Calculated properties

Within HSE06 on r2SCAN geometries, a Ga atom (bonded to 4 O; 3.07 Å from the defect) at an O vacancy holding two H (charge 0; as two H on metals; the missing O was bonded to 1 In, 1 Ga and 2 Zn; nearest metals Ga at 1.8 Å, Zn at 2.0 Å, In at 2.2 Å, Zn at 2.3 Å and In at 3.6 Å) in amorphous InGaZnO4 cooled from the melt at 270 K/ps (remark: such values missed their lab check; a learned potential made the glass; the sign means little, as η is near 1) is found to have a ⁷¹Ga QCC (C_Q) of 13.4 MHz.
A Ga atom (bonded to 5 O at 1.83 to 2.15 Å) (the higher in coupling of 2 such) in amorphous-phase Ga2O3 (sample 2, generated by quenching, no defect introduced) was studied in HSE06 on r2SCAN geometries (remark: such values missed their lab check; a learned potential made the glass; the sign means little, as η is near 1), where its ⁷¹Ga QCC (C_Q) equals 12.6 MHz.